Computed values

- orthorhombic Al<sub>3</sub>CoRh<sub>2</sub> (Cmmm): BEEF-vdW (remark: doubtful: it includes the strain energy of another functional's geometry) heat of formation -0.9 eV per atom
- Y3LuC3 (Cc): LDA (remark: doubtful: it includes the strain energy of another functional's geometry) heat of formation -0.3 eV per atom
- tetragonal Cu<sub>8</sub>Cd (I4/mmm): LDA (remark: doubtful: it includes the strain energy of another functional's geometry) heat of formation 0.0 eV per atom
- Al4Ir3RhCo2 (Amm2): MACE-MPA-0 (machine-learned potential) heat of formation -0.6 eV per atom
- tetragonal BaRbCl<sub>3</sub> (P4/mbm): vdW-DF-cx (remark: doubtful: it includes the strain energy of another functional's geometry) heat of formation -2.6 eV per atom
- orthorhombic HgTi<sub>2</sub>Zr<sub>2</sub> (Cmmm): PET-OMat-S (machine-learned potential) heat of formation 0.0 eV per atom
- rhombohedral Y<sub>5</sub>N (R-3m): SevenNet-l3i5 (machine-learned potential) heat of formation -0.5 eV per atom
- Li2HgSiS2Se2 (Fmm2): LDA heat of formation -0.8 eV per atom
- cubic BiIn<sub>2</sub> (Fm-3m): PBEsol heat of formation 0.1 eV per atom
- triclinic AuCaF<sub>5</sub> (P-1): PBEsol heat of formation -2.3 eV per atom
- monoclinic Rb<sub>2</sub>AsSnH (P2<sub>1</sub>/m): LDA heat of formation -0.4 eV per atom
- monoclinic ZnSnPb<sub>2</sub>S<sub>4</sub> (Pm): PBEsol heat of formation -0.5 eV per atom
- trigonal Cu<sub>3</sub>LaSb<sub>2</sub> (P-3m1): OFR2 (remark: doubtful: it includes the strain energy of another functional's geometry) heat of formation -0.4 eV per atom
- monoclinic SnIn<sub>2</sub>Zn<sub>6</sub>Sc<sub>6</sub> (C2/m): r2SCAN heat of formation -0.5 eV per atom
- trigonal C<sub>4</sub>GeSi<sub>7</sub> (P3m1): PBEsol heat of formation 0.7 eV per atom
- Sr2SnS3 (C2/c): r2SCAN heat of formation -1.8 eV per atom
- monoclinic Al<sub>3</sub>In<sub>3</sub>As<sub>4</sub>P<sub>2</sub> (Cm): r2SCAN heat of formation -0.5 eV per atom
- tetragonal Sr<sub>4</sub>SbAsBr<sub>2</sub> (I-4m2): PBEsol heat of formation -1.6 eV per atom
- monoclinic AlPdF<sub>6</sub> (C2/m): rev-vdW-DF2 heat of formation -2.4 eV per atom
- cubic LiNi<sub>2</sub>Mn (Fm-3m): MS-B86bl heat of formation -0.1 eV per atom
- monoclinic SnAu<sub>5</sub> (P2/m): PBEsol heat of formation 0.0 eV per atom [lab value: SnAu5 (ζ′, hcp, R32): formation enthalpy -34.8 kJ/mol, or -0.0601 eV/atom]
- monoclinic MgGe<sub>2</sub>Sn<sub>2</sub>O<sub>5</sub> (Cm): r2SCAN (remark: doubtful: it includes the strain energy of another functional's geometry) heat of formation -1.6 eV per atom
- V5CrFe4 (P4/mmm): r2SCAN (remark: doubtful) heat of formation -0.1 eV per atom
- cubic HgBe<sub>3</sub>Se<sub>4</sub> (P-43m): r2SCAN heat of formation -0.7 eV per atom
- rhombohedral Ga<sub>5</sub>N<sub>2</sub>PAs<sub>2</sub> (R3m): HSE06 (remark: doubtful: it includes the strain energy of another functional's geometry) heat of formation -0.2 eV per atom
- tetragonal AuKSe<sub>2</sub> (P4/mbm): AM05 (remark: doubtful: it includes the strain energy of another functional's geometry) heat of formation -0.6 eV per atom
- monoclinic Ga<sub>5</sub>Ir<sub>2</sub> (C2/c): PET-OMat-S (machine-learned potential) heat of formation -0.4 eV per atom
- cubic Pd<sub>2</sub>Si (Fm-3m): r2SCAN heat of formation -0.6 eV per atom [lab value: Pd2Si (P-62m): formation enthalpy -240.2 kJ/mol]
- orthorhombic NbZr<sub>2</sub>Sb (Ama2): PET-OMAD-S (machine-learned potential) heat of formation -0.4 eV per atom
- rhombohedral ZnAgSeH (R-3m): r2SCAN heat of formation -0.1 eV per atom
- rhombohedral Zn<sub>2</sub>Hg<sub>2</sub>CdSe<sub>5</sub> (R3m), R3m ordered phase, 12% dissimilar pairs: PBEsol heat of formation -0.4 eV per atom
- V2Pt3Zn (P4/mmm): PBEsol heat of formation -0.6 eV per atom